DFT results

With DFT-r2SCAN, we obtain for the (011) orthorhombic Bi4 La5 Se1 surface (No. 71) a specific surface energy of 0.67 J m⁻².

Calculations on the (100) surface of Sr2AlNbO6 (Fm-3m) with DFT-r2SCAN yield a specific surface energy of 1.38 J m⁻².

Calculations on the (221) L21 Co2ZrAl surface with DFT-r2SCAN yield a specific surface energy of 2.49 J m⁻².

Calculations on the (010) orthorhombic Cu2 Rb1 Ta1 Te4 surface (No. 40) with r²SCAN+rVV10 yield a specific surface energy of 0.21 J m⁻².

With DFT-r2SCAN, we obtain for the (201) orthorhombic B1 Ga3 O6 surface (No. 62) a specific surface energy of 1.46 J m⁻².

Calculations on the (100) surface of C6O3N6 (P21) with r²SCAN+rVV10 yield a specific surface energy of 0.18 J m⁻².

With DFT-r2SCAN, we obtain for the (100) cubic In1 Ni1 Tm4 surface (No. 216) (ISPIN = 1) a specific surface energy of 1.29 J m⁻².

Calculations on the (111) cubic Al2 N1 Zr3 surface (No. 213) with DFT-r2SCAN yield a specific surface energy of 1.87 J m⁻².

With DFT-r2SCAN, we obtain for the (101) monoclinic Mo1 N2 Y1 surface (No. 12) a specific surface energy of 1.06 J m⁻².

With DFT-r2SCAN, we obtain for the (013) orthorhombic Nb3 Zr1 surface (No. 71) a specific surface energy of 1.99 J m⁻².

With DFT-r2SCAN, we obtain for the (310) cubic Ca3 Ni4 Si4 surface (No. 217) (ISPIN = 1) a specific surface energy of 1.36 J m⁻².

Calculations on the (112) stannite-type Cu2ZnGeTe4 surface with DFT-r2SCAN yield a specific surface energy of 0.39 J m⁻².

With DFT-r2SCAN, we obtain for the (010) orthorhombic B6 Hf3 Nb2 surface (No. 65) a specific surface energy of 2.74 J m⁻².

With r²SCAN+rVV10, we obtain for the (201) α-SeO2 surface a specific surface energy of 0.38 J m⁻².

Calculations on the (11-2) monoclinic Ca1 Nb1 O4 surface (No. 14) with DFT-r2SCAN yield a specific surface energy of 0.86 J m⁻².

Calculations on the (331) cubic Mg2Si surface with DFT-r2SCAN yield a specific surface energy of 0.85 J m⁻².